First-principles data

Formula & Space group & Case & Functional & Remark & Calculated largest eigenvalue gap in the neighborhood of the Fermi level [eV] \\
\hline
CdZn7O8 & Pmm2, No. 25 & neutral vacancy on the Zn sublattice (site 4 of 4), 32-atom host supercell & CAM-B3LYP & doubtful & 2.362 \\